## CSe<sub>2</sub> [#62]
HSE06+D3 results
density ρ: 2.813 g/cm^3
average nearest-neighbor distance: 1.688 angstrom
a: 9.273 angstrom
length of lattice vector b: 7.147 angstrom
c-axis length: 6.055 angstrom
average distance from the Se site to its first coordination shell: 1.688 angstrom

## NbSe3 [P21/m]
r2SCAN+D3(BJ) results
density ρ: 6.443 g/cm^3
average nearest-neighbor distance: 2.573 angstrom
a: 5.234 angstrom
length of lattice vector b: 3.479 angstrom
c-axis length: 9.420 angstrom
β (conventional cell): 97.61 °
experiment: NbSe3 (monoclinic, Pm): density = 6.406 g/cm³

## ordered SnSe<sub>0.5</sub>Te<sub>0.5</sub> [#123]
DFT (r2SCAN) results
density ρ: 6.160 g/cm^3
average nearest-neighbor distance: 3.104 angstrom
a: 4.389 angstrom
c-axis length: 6.213 angstrom
mean bond length between the Sn site and its 6 nearest neighbours: 3.105 angstrom

## Zr4N4AtI3 [P-1]
r2SCAN+D3(BJ) results
density ρ: 5.700 g/cm^3
average nearest-neighbor distance: 2.425 angstrom
a: 7.516 angstrom
length of lattice vector b: 8.208 angstrom
c-axis length: 10.40 angstrom

## Sc<sub>5</sub>Pt<sub>4</sub>Sn [#123], uniaxially strained by +2.4% along [100]
DFT (r2SCAN) results
density ρ: 9.889 g/cm^3
average nearest-neighbor distance: 2.877 angstrom
longest Sc bond length in the first coordination shell: 3.348 angstrom

## Ge<sub>2</sub>SnS<sub>2</sub>Te [#164]
DFT (r2SCAN) results
density ρ: 5.372 g/cm^3
average nearest-neighbor distance: 2.816 angstrom
a: 4.057 angstrom
c-axis length: 9.881 angstrom
mean bond length between the Ge site and its 6 nearest neighbours: 2.857 angstrom

## CuCo3Al2 [P4/mmm]
DFT (PBEsol) results
density ρ: 7.328 g/cm^3
average nearest-neighbor distance: 2.430 angstrom
a: 2.825 angstrom
c-axis length: 8.359 angstrom
mean bond length between the Cu site and its 8 nearest neighbours: 2.425 angstrom

## LiLuF4 [I41/a], started as C2/c
DFT (PBEsol) results
density ρ: 6.219 g/cm^3
average nearest-neighbor distance: 1.941 angstrom
a: 5.123 angstrom
c-axis length: 10.50 angstrom
smallest separation between any lutetium atom and another atom: 2.205 angstrom
experiment: density = 6.15 g/cm³, a = 5.132, c = 10.59 Å (scheelite type)

## Ti<sub>2</sub>SiGeO<sub>8</sub> [#119]
hybrid DFT (HSE06) results
density ρ: 4.492 g/cm^3
average nearest-neighbor distance: 1.722 angstrom
a: 6.290 angstrom
c-axis length: 6.062 angstrom
mean bond length between the Ti site and its 8 nearest neighbours: 2.103 angstrom

## Ru4CuGa5 [P4/mmm]
DFT (r2SCAN) results
density ρ: 10.10 g/cm^3
average nearest-neighbor distance: 2.574 angstrom
a: 3.038 angstrom
c-axis length: 14.55 angstrom
mean bond length between the Cu site and its 14 nearest neighbours: 2.749 angstrom

## C<sub>16</sub>H<sub>10</sub>CdN<sub>4</sub>O<sub>2</sub> [#2]
HSE06+D3 results
density ρ: 1.972 g/cm^3
average nearest-neighbor distance: 1.204 angstrom
a: 3.890 angstrom
length of lattice vector b: 8.602 angstrom
c-axis length: 10.64 angstrom
mean bond length between the Cd site and its 2 nearest neighbours: 2.232 angstrom

## WRhPd6 [P4/mmm]
DFT (PBEsol) results
density ρ: 13.26 g/cm^3
average nearest-neighbor distance: 2.712 angstrom
a: 5.490 angstrom
c-axis length: 3.844 angstrom
mean bond length between the W site and its 12 nearest neighbours: 2.720 angstrom

## VAl<sub>2</sub>Fe [#119]
DFT (PBEsol) results
density ρ: 5.222 g/cm^3
average nearest-neighbor distance: 2.579 angstrom

## TiZrCoSi<sub>2</sub> [#12]
DFT (r2SCAN) results
density ρ: 5.710 g/cm^3
average nearest-neighbor distance: 2.410 angstrom
a: 9.812 angstrom
length of lattice vector b: 3.731 angstrom
c-axis length: 9.134 angstrom
β (conventional cell): 117.8 °

## K<sub>2</sub>CaH<sub>4</sub> [#139]
DFT (PBEsol) results
density ρ: 1.522 g/cm^3
average nearest-neighbor distance: 2.340 angstrom
a: 4.366 angstrom
c-axis length: 14.00 angstrom
mean bond length between the Ca site and its 6 nearest neighbours: 2.212 angstrom

## PtGe4S3Te2 [I4mm]
DFT (r2SCAN) results
density ρ: 6.245 g/cm^3
average nearest-neighbor distance: 2.531 angstrom
a: 3.866 angstrom
mean bond length between the Pt site and its 6 nearest neighbours: 2.649 angstrom

## Cd4SnSe5 [I4/mmm]
DFT (r2SCAN) results
density ρ: 6.705 g/cm^3
average nearest-neighbor distance: 2.833 angstrom
a: 4.077 angstrom
c-axis length: 28.70 angstrom
mean bond length between the Se site and its 6 nearest neighbours: 2.879 angstrom

## ordered CoGe<sub>0.5</sub>Si<sub>0.5</sub> [#51]
DFT (PBEsol) results
density ρ: 7.731 g/cm^3
average nearest-neighbor distance: 2.356 angstrom
a: 4.406 angstrom
length of lattice vector b: 4.405 angstrom
c-axis length: 4.839 angstrom
mean bond length between the Co site and its 6 nearest neighbours: 2.378 angstrom

## fluorite-type BiO<sub>2</sub>
DFT (r2SCAN) results
density ρ: 9.843 g/cm^3
average nearest-neighbor distance: 2.363 angstrom
a: 5.458 angstrom
smallest separation between any bismuth atom and another atom: 2.363 angstrom

## Fe<sub>5</sub>Pd<sub>6</sub>Ge [#71]
DFT (r2SCAN) results
density ρ: 9.859 g/cm^3
average nearest-neighbor distance: 2.611 angstrom
a: 3.877 angstrom
length of lattice vector b: 7.406 angstrom
c-axis length: 11.62 angstrom
mean bond length between the Pd site and its 12 nearest neighbours: 2.702 angstrom

## Mg<sub>5</sub>PbSSe<sub>5</sub> [#146]
hybrid DFT (HSE06) results
density ρ: 3.828 g/cm^3
average nearest-neighbor distance: 2.569 angstrom
a: 7.505 angstrom
c-axis length: 20.16 angstrom
mean bond length between the Pb site and its 4 nearest neighbours: 2.914 angstrom

## NbRh2Co [P4/mmm]
DFT (PBEsol) results
density ρ: 11.10 g/cm^3
average nearest-neighbor distance: 2.660 angstrom
a: 3.781 angstrom
c-axis length: 3.742 angstrom
mean bond length between the Rh site and its 12 nearest neighbours: 2.664 angstrom

## Nb<sub>2</sub>Co<sub>8</sub>NiGa [#156]
DFT (PBEsol) results
density ρ: 9.353 g/cm^3
average nearest-neighbor distance: 2.389 angstrom
a: 4.641 angstrom
c-axis length: 7.477 angstrom
mean bond length between the Ga site and its 16 nearest neighbours: 2.722 angstrom

## Y<sub>4</sub>RhTe<sub>3</sub> [#65]
DFT (r2SCAN) results
density ρ: 6.117 g/cm^3
average nearest-neighbor distance: 2.929 angstrom
a: 8.853 angstrom
length of lattice vector b: 12.28 angstrom
c-axis length: 4.203 angstrom
mean bond length between the Rh site and its 6 nearest neighbours: 2.805 angstrom